Computed values

crystal	functional	remark	segregation energy from the same defect in bulk TiN (negative if bound) [eV]
diffusion of the pair of substitutional Si and a vacancy on Ti sites along the Σ5 (001) twist grain boundary in rock-salt TiN	RPBE	not checked against measurements	-2.00